First-principles data

Formula; Symmetry; Case; Method; Remark; Bulk modulus B [GPa]
RuGe4; #152; -; PBEsol; -; 113
Ni2CuS6; C2/m; -; rVV10; -; 87
Mg6SnSSe6; #160; -; SevenNet-0 (machine-learned potential); -; 62
Ba2PbO2S2; #11; -; MACE-MPA-0 (machine-learned potential); -; 30
ZnPb4S3Se2; #139; -; PBEsol; -; 42
MgLuNi2P2; #164; lattice fixed to that of MgLaNi2P2; r2SCAN; -; 68
perovskite SrNbNO2; -; -; PET-MAD-S 1.6 (machine-learned potential); -; 168
ordered ZnSe0.2Te0.8; #119; -; Stillinger-Weber (force field); -; 59
Cs2SO3; #164; -; PBEsol; -; 24
Al5As4Bi; I-4; -; GFN1-xTB (tight binding); -; 54
Ti5Mg3; #65; -; EAM (force field); -; 105
V3CuN; #221; -; HSE06; -; 243
BaSr2Cu4; #71; -; PET-OMat-S (machine-learned potential); -; 30
ordered Sn0.5Ge2.5N4; #216; lattice fixed to that of SnSi5N8; r2SCAN; -; 430
Nb8Fe; #139; -; PET-OMat-S (machine-learned potential); -; 179
ScRhGeAl4; P4/mmm; -; r2SCAN; -; 108
La2RhNiB2N2; #115; -; r2SCAN; -; 168
LaCdSbS; #166; -; MACE-MPA-0 (machine-learned potential); -; 47
ScTl3C3; P63/mmc; -; PET-OMat-S (machine-learned potential); -; 83
MnRu4Pb3; #139; -; r2SCAN; -; 165
C6H17PN2O5; P-1; -; rVV10; doubtful: the cell isn't fully relaxed; 21
Os3Pd4; #12; -; r2SCAN; -; 262
ZrPd2Al; #194; -; PET-OMAD-S (machine-learned potential); -; 145
Sr4Ru2CoNiSi4; #39; -; MACE-MPA-0 (machine-learned potential); -; 33